Computed values

r2SCAN+rVV10 gives In2TeS4 in I4/m a magnetic moment per atom of 0.0 μB/atom.

HSE06 predicts that Pb8Te in R-3m has a calculated electronic band gap of 0.0 eV.

r2SCAN+rVV10 predicts that the (310) surface plane of Pb3GeTe4 in Pm-3m (remark: perhaps lowered by a distortion) has a surface energy per unit area of 0.3 J/m2.

r²SCAN predicts that the (10-13) surface plane of Sr2MgC3O9 in P31c (remark: perhaps lowered by a distortion) has a surface energy per unit area of 0.8 J/m2.

r²SCAN predicts that V3BaO8 in Cm (remark: the magnetic order is undecided) has a maximum local magnetic moment of 0.60 μ_B, a magnetization of 0.08 T and a magnetic energy difference ΔE = E_other − EFM (lowest-energy other order) of 0.0 meV per magnetic atom.

r²SCAN predicts that 1T-ZrS2 in P-3m1 has a ρ_calc of 3.58 g/cm^3, a decomposition energy ΔEd (compound minus competing phases) of -62 meV atom⁻¹ and a cohesive energy (E_coh) of 5.66 eV per atom. As measured, it has a density of 3.87 g/cm³ (C6 (CdI2 type), 298 K) and a cohesive energy of 5.98 eV per atom (heats of formation).

r²SCAN predicts that Mo6BaSe8 in R-3 has a rigidity modulus of 13 GPa and a Young's modulus of elasticity of 36 GPa.

r2SCAN+U predicts that PbVO3 in P4mm has an incompressibility of 65 GPa.

HSE06 predicts that Sn3Se3S in P21/m has a calculated electronic band gap of 1.0 eV.

r2SCAN+rVV10 predicts that the (0001) surface of Ba2NiZn in R3m has a surface energy per unit area of 0.3 J/m2.

r2SCAN+rVV10 gives ordered CdTe0.25Se0.25S0.5 in I-4 an O2 mass uptake (step 1) of 17.8 %.

HSE06 predicts that FeB2 in Pnma has a calculated electronic band gap of 1.2 eV.

a learned potential, quasi-harmonic to first order, on a structure that the potential relaxed and DFT didn't gives BiLa4Te3 in I4/mmm a linear thermal expansion coefficient αc at 300 K calculated with a machine learning interatomic potential of 10.9 10⁻⁶/K.

r²SCAN gives CeLaN2 in R-3m a rigidity modulus of 73 GPa and a Young's modulus of elasticity of 183 GPa.

HSE06+D3 predicts that P4O7Se in P-1 has a V/N of 15 Å3/atom.

diffusion Monte Carlo on cohesion (with LDA's fixed nodes, against r2SCAN) predicts that chalcopyrite BeSiAs2 in I-42d has a diffusion Monte Carlo correction to the cohesive energy of -0.09 eV per atom.

r²SCAN gives the (100) surface of RuTaO4 in Cmmm a surface energy per unit area of 0.8 J/m2.

HSE06 predicts that Cs3Mg2H7 in I4/mmm has a calculated electronic band gap of 3.8 eV.

r²SCAN predicts that GeSeS in I212121 has an incompressibility of 22 GPa.

r2SCAN+rVV10 gives CdRb2GeTe4 in I-42m a magnetic moment per atom of 0.0 μB/atom.

r2SCAN+rVV10 predicts that ordered Na0.25Li0.75NH2 in I-4 has a rigidity modulus of 10 GPa and a Young's modulus of elasticity of 26 GPa.

r²SCAN gives the (112) surface plane of Mn2TbGe2 in I4/mmm an electron work function of 4.2 eV.

r2SCAN+U gives NiGd2BaO5 in Immm a rigidity modulus of 70 GPa and a Young's modulus of elasticity of 181 GPa.

r2SCAN+U predicts that ordered Ba0.875Sr0.125TiO3 in I4mm has a V/N of 13 Å3/atom.